We ran LDA on CaTiO2S (P4/mmm) and found that its volume is 14.1 A^3/atom.
We ran WC on CaMnFeP2 (I-4m2) (-1% biaxial strain in the (001) plane) and found that its volume is 14.1 A^3/atom.